Task: estimate the harmonic transition-state theory on rev-vdW-DF2 result for bond cleavage in NH3* to yield NH2* and H* on Ir(111) with an acetylacetonate adlayer of 3.1 ligands nm⁻² (1.61 nm² cell, acac: acetylacetonate) (remark: this method missed its lab check on clean surfaces' barriers; the layer has a lower arrangement that the search missed; the layer rearranges into a lower form than its reference; the search may have missed a lower arrangement of the layer).
Answer: log10(reaction probability per collision from the gas) at 300 °C, site blocking by the layer ignored -6.0

Q: What does harmonic transition-state theory on RPBE//rev-vdW-DF2 give for the decomposition of surface-bound Si2H6 to surface-bound SiH3SiH2 and H on Mo(110) with 2.9 coadsorbed (CH3)3CN per nm² (supercell area of 1.75 nm²) (remark: the saddle is mainly another motion than the bond's breaking)?
A: The log10(reaction probability per collision from the gas) at 300 °C, site blocking by the layer ignored is -12.7.

Task: estimate the harmonic transition-state theory on optB88-vdW//rev-vdW-DF2 result for the reaction SiCl4* → SiCl3* + Cl* on Si-terminated tetragonal MoSi2(112) precovered with 12.1 O per nm² (1.24 nm² cell) (remark: the same calculation in rev-vdW-DF2 missed its lab check on clean surfaces' barriers; the layer has a lower arrangement that the search missed; the surface itself rearranges; may include a further rebuilding of the surface).
Answer: log10(reaction probability per collision from the gas) at 300 °C, site blocking by the layer ignored -8.7

Q: What does harmonic transition-state theory on optB88-vdW//rev-vdW-DF2 give for the reaction Al(acac)I2* → Al(acac)I* + I* on Al-terminated θ-CuAl2(001) (acac: acetylacetonate) (remark: the same calculation in rev-vdW-DF2 missed its lab check on barriers)?
A: The log₁₀ of the surface reaction probability per collision from the gas phase at 300 °C is 0.0.

Task: estimate the harmonic transition-state theory on r2SCAN+rVV10//rev-vdW-DF2 result for the dissociation of adsorbed HCl into adsorbed Cl and H on Rh(111) with 6.0 preadsorbed N atoms per nm² (supercell area of 1.01 nm²) (remark: the same calculation in rev-vdW-DF2 missed its lab check on clean surfaces' barriers; the layer has a lower arrangement that the search missed; the layer rearranges into a lower form than its reference; any barrier to entering the layer is left out; the slab's lower magnetic state isn't used).
Answer: log10(reaction probability per collision from the gas) at 300 °C, site blocking by the layer ignored 0.0

Task: estimate the harmonic transition-state theory on optB88-vdW//rev-vdW-DF2 result for the reaction AlH2I* → AlHI* + H* on Al/Rh-terminated RhAl(110) (remark: the same calculation in rev-vdW-DF2 missed its lab check on barriers).
Answer: log₁₀ of the surface reaction probability per collision from the gas phase at 300 °C 0.0

Q: What does harmonic transition-state theory on rev-vdW-DF2 give for the reaction Ru(C6H6)(chd)* → Ru(chd)* + C6H6* on Ru(0001) precovered with 3.8 NH per nm² (1.59 nm² cell, chd: 1,3-cyclohexadiene) (remark: this method missed its lab check on clean surfaces' barriers; the path may rise further; any barrier to entering the layer is left out; only an estimate, as no saddle converged; may be too fast, as any rise to the separated fragments isn't counted)?
A: The log10(reaction probability per collision from the gas) at 300 °C, site blocking by the layer ignored is -3.0.

Task: estimate the harmonic transition-state theory on RPBE//rev-vdW-DF2 result for the reaction Al(CH3CH(CH2)CH3)3* → Al(CH3CH(CH2)CH3)2* + CH3CH(CH2)CH3* on Al/Ni-terminated NiAl(110) precovered with 12.2 Al per nm² (supercell area of 1.64 nm²) (remark: may be too fast, as any rise to the separated fragments isn't counted).
Answer: log₁₀ of the surface reaction probability per collision from the gas phase at 300 °C -11.1

Q: What does harmonic transition-state theory on RPBE//rev-vdW-DF2 give for the reaction AlHI2* → AlHI* + I* on Al/Ir-terminated IrAl(110) (remark: the barrier may be too low, as DFT didn't follow the whole path)?
A: The log₁₀ of the surface reaction probability per collision from the gas phase at 300 °C is 0.0.

Task: estimate the harmonic transition-state theory on optB88-vdW//rev-vdW-DF2 result for the reaction RuO4* → RuO3* + O* on Al-terminated RuAl(100) precovered with 2.8 CH3 per nm² (supercell area of 1.07 nm²) (remark: the same calculation in rev-vdW-DF2 missed its lab check on clean surfaces' barriers; the barrier may be too high, as the path starts above the reactants' lowest state; may be too fast, as any rise to the separated fragments isn't counted).
Answer: log10(reaction probability per collision from the gas) at 300 °C, site blocking by the layer ignored 0.0

Task: estimate the harmonic transition-state theory on RPBE//rev-vdW-DF2 result for the reaction Ti(N(CH3)2)3(Cp)* → Ti(N(CH3)2)3* + (Cp)* on Si-terminated C54-TiSi2(111) (remark: a much lower path may exist; DFT didn't follow the whole path).
Answer: log₁₀ of the surface reaction probability per collision from the gas phase at 300 °C -22.7